Simulation summary

HSE06 run on BaSrFe4O8 (P-31m, no. 162), (10-10) slab, Fe2O3 termination above Fe2O3, from the bulk band edges finished: IP = 8.08 eV